Calculated properties

Within HSEsol, Ga substituting for Ti in Ti4Co7Ge6 in Im-3m (1 in 8) is found to have an average DOS within approximately ±0.4 eV of the Fermi level of 0.528 states/eV per atom.

Within DFT (r2SCAN), TaNb3Ru in No. 8 is found to have a V/N of 17.0 A^3/atom.

RbKMgCl4 in No. 107 was studied in DD-RSH-CAM, where its calculated largest gap near E_F equals 8.531 eV and its calculated occupied-unoccupied gap equals 8.531 eV.

Within DFT (PBEsol), a neutral Mg vacancy (site 2 of 2) in Mg3Pt12Bi in P4/mmm (32-atom cell) is found to have an average DOS within approximately ±0.4 eV of the Fermi level of 0.710 states/eV per atom.

1T-SiTe2 in P-3m1 was studied in rVV10, where its calculated bandgap energy equals 0.00 eV.

Within HSE12s, Nb4IrPd3Si4 in Pm is found to have an average DOS within approximately ±0.4 eV of the Fermi level of 0.398 states/eV per atom.

Within r2SCAN+D3(BJ), VPtSe3Te in No. 6 is found to have an average layer spacing d_avg of 5.993 angstrom.

Within SevenNet-0 (machine-learned potential), a neutral phosphorus vacancy (site 5 of 5) in ordered GaP0.625As0.375 in No. 160 (48 atoms per supercell, pure elements as reference) is found to have a formation enthalpy of 2.50 eV.

Within PET-OMat-S (machine-learned potential), Ge7SbSi16 in P-3m1 (far pair) is found to have a pair interaction energy E_int (negative values indicate attraction) of 0.267 eV.

A (110) slab of ScPt2In (approximately 7 Å thick, with Sn on the outermost In sites) was studied in DFT (PBEsol) (remark: doubtful), where its workfunction equals 4.29 eV.

An arsenic-for-carbon substitution in Ge5Si2C in No. 35 (1/4 substitution) was studied in PET-OMAD-S (machine-learned potential), where its substitution energy E_sub equals -1.60 eV.

Within TM, neutral interstitial krypton in Sr2Ga2Ge in No. 12 (30-site supercell) is found to have an average DOS within approximately ±0.4 eV of the Fermi level of 0.418 states/eV per atom.